First-principles data

1. V-Fe compound VFe$_3$ (Pm-3m): r2SCAN+SOC (remark: doubtful) electronic DOS in a window of about ±0.2 eV centered on the Fermi energy 0.953 states/eV per atom, largest on-site spin moment 2.375 μB, largest single-atom μ$_{orb}$ (magnitude) 0.070 μB
2. Cr-Co compound CrCo$_2$ (Cmcm), -1% biaxial strain in the (001) plane: r2SCAN-L electronic DOS in a window of about ±0.2 eV centered on the Fermi energy 1.135 states/eV per atom
3. W-Pt-Pd compound WPt$_5$Pd$_2$ (Fmmm): r2SCAN-L electronic DOS in a window of about ±0.2 eV centered on the Fermi energy 0.846 states/eV per atom
4. indium copper bismuth antimonide In$_2$Cu$_2$BiSb (P-4m2), at 4 GPa: r²SCAN (remark: doubtful: the k-mesh, or the interpolation on it, may be too coarse) electronic DOS in a window of about ±0.2 eV centered on the Fermi energy 0.445 states/eV per atom
5. Fe-Ir compound Fe$_3$Ir (P6$_3$/mmc): GGA-PBEsol electronic DOS in a window of about ±0.2 eV centered on the Fermi energy 1.192 states/eV per atom
6. chromium nitride Cr$_2$N (P4$_2$/mnm): rSCAN electronic DOS in a window of about ±0.2 eV centered on the Fermi energy 1.148 states/eV per atom
7. Ba-Rh-Pb compound BaRh$_3$Pb$_2$ (P6/mmm), on the lattice of BaRh3Sn2: HSE12+SOC electronic DOS in a window of about ±0.2 eV centered on the Fermi energy 0.224 states/eV per atom
8. V-Co-Mg compound V$_2$CoMg (F-43m): GGA-PBEsol electronic DOS in a window of about ±0.2 eV centered on the Fermi energy 0.518 states/eV per atom, mean carrier speed at the Fermi energy 1.708 10⁵ m/s, spin polarization ratio near the Fermi energy -48.02 %
9. ordered Hf$_{0.2}$Zr$_{0.8}$N (I4/mmm), +1.2% biaxial strain in the (001) plane: AM05 electronic DOS in a window of about ±0.2 eV centered on the Fermi energy 0.339 states/eV per atom
10. platinum nickel silicide Pt$_2$NiSi$_2$ (P3m1): LDA electronic DOS in a window of about ±0.2 eV centered on the Fermi energy 0.671 states/eV per atom
11. IrAl8 (I4/mmm), at 20 GPa: LDA electronic DOS in a window of about ±0.2 eV centered on the Fermi energy 0.394 states/eV per atom
12. Zr-Ag-Sn compound ZrAgSn (P-62m), on the lattice of ZrAgAl: N12 electronic DOS in a window of about ±0.2 eV centered on the Fermi energy 0.744 states/eV per atom
13. titanium selenide TiSe (Pnma): LDA electronic DOS in a window of about ±0.2 eV centered on the Fermi energy 0.590 states/eV per atom
14. Mg-Ni-In compound Mg$_5$NiIn (P4/mmm): TPSS electronic DOS in a window of about ±0.2 eV centered on the Fermi energy 0.400 states/eV per atom
15. lithium boride LiB (P6$_3$/mmc), on the lattice of RhB: WC electronic DOS in a window of about ±0.2 eV centered on the Fermi energy 0.548 states/eV per atom, mean carrier speed at the Fermi energy 5.497 10⁵ m/s
16. In2SnSe (Pmn21): v2-sregTM electronic DOS in a window of about ±0.2 eV centered on the Fermi energy 0.109 states/eV per atom
17. indium selenide InSe (I4/mmm), -3% biaxial strain in the (110) plane, other dimensions held: r²SCAN electronic DOS in a window of about ±0.2 eV centered on the Fermi energy 0.050 states/eV per atom, strain energy per atom 24.65 meV per atom, half-trace of the in-plane stress tensor (compression negative) -5.716 GPa
18. 211 MAX phase Ti$_2$AlC, -3% uniaxial strain along [1-100]: LDA electronic DOS in a window of about ±0.2 eV centered on the Fermi energy 0.351 states/eV per atom, strain energy per atom 12.15 meV per atom, σ$_{uniaxial}$ (tensile > 0) -9.736 GPa
19. WSi$_4$C$_5$ (P3m1): HSE electronic DOS in a window of about ±0.2 eV centered on the Fermi energy 0.114 states/eV per atom
20. HfTe2 (P-3m1): WC electronic DOS in a window of about ±0.2 eV centered on the Fermi energy 0.311 states/eV per atom, mean carrier speed at the Fermi energy 5.088 10⁵ m/s
21. Ru-Co-Pt-Al compound RuCoPtAl (F-43m): WC electronic DOS in a window of about ±0.2 eV centered on the Fermi energy 0.969 states/eV per atom, mean carrier speed at the Fermi energy 1.760 10⁵ m/s, spin polarization ratio near the Fermi energy 16.13 %, largest on-site spin moment 1.196 μB
22. MgIn$_2$GeN$_4$ (Pmm2), on the lattice of MgIn2SnN4: vdW-DF3-opt1 electronic DOS in a window of about ±0.2 eV centered on the Fermi energy 0.089 states/eV per atom
23. tungsten tantalum boride W$_3$TaB$_4$ (Amm2), +3% biaxial strain in the (100) plane: r²SCAN electronic DOS in a window of about ±0.2 eV centered on the Fermi energy 0.336 states/eV per atom, strain energy per atom 34.97 meV per atom, half-trace of the in-plane stress tensor (compression negative) 16.80 GPa
24. lead ruthenium tantalum oxide Pb$_2$RuTaO$_6$ (P4/mmm), at 15 GPa: r²SCAN electronic DOS in a window of about ±0.2 eV centered on the Fermi energy 0.203 states/eV per atom, spin polarization ratio near the Fermi energy -88.67 %, largest on-site spin moment 0.775 μB